DFT results

Ni4MgO8 (R-3m, no. 166) was studied in PBEsol, where its volume equals 10.2 Å³/atom.